Calculated properties

Crystal; Symmetry; System; Method; Result
Fe2CoPd5; P4/mmm; -; PET-OMat-S (machine-learned potential); bulk modulus 146 GPa
diopside (MgCaSi2O6); -; under biaxial strain of +2% in the (001) plane; rigid-ion Morse (force field); "energy relative to the unstrained cell 4.984 meV/atom; mean in-plane stress, positive in tension 3.378 GPa"
trigonal ordered ZnS0.5Se0.5; P3m1, no. 156; under biaxial strain of +0.5% in the (0001) plane; r2SCAN; "hole mass (harmonic mean over directions) 0.378 m_e; energy relative to the unstrained cell 0.477 meV/atom; mean in-plane stress, positive in tension 0.716 GPa"
chalcopyrite CuBSe2; -; -; PBEsol; hole mass (harmonic mean over directions) 0.329 m_e